[optB88-vdW] L1₂-ordered Pd3Ag: minimum optical phonon frequency ω_min at the Γ point (imaginary modes negative) = 134.3 cm-1
[rVV10] TlSiS3 in P-31m: minimum optical phonon frequency ω_min at the Γ point (imaginary modes negative) = 22.72 cm-1